Crystal & System & Functional & Remark & Result \\
\hline
hydroxylated α-Al2O3(0001), with 5.1 terminal OH and 5.1 bridging OH per nm² & C atom (in C3H9Si; bonded to 3 H and Si; one of 3 alike) of reacted SiMe3Cl (split into C3H9Si (on O) and Cl (on Al)), coverage 0.73 per nm² & HSE06 ΔSCF on r2SCAN+rVV10 geometries & not checked against measurements; other products may be lower & C 1s CLS (ref.: C bonded to 3 H and 1 Si in gas-phase TMSCl) 0.36 eV \\
hydroxylated monoclinic HfO2(-111), with 2.3 terminal OH, 2.3 bridging OH and 2.3 H2O per nm² & C atom (bonded to O and 2 C) of intact adsorbed hexafluoroacetylacetone (enol), coverage 0.76 per nm² & PBEsol ΔSCF on r2SCAN+rVV10 geometries & not checked against measurements; at best metastable, as a reacted form is lower; a bond of the surface opens & C 1s ΔBE (ref. C in gas-phase hfacH, bonded to O and 2 C, bonds to non-H atoms 1.23, 1.43 and 1.54 Å) -2.56 eV \\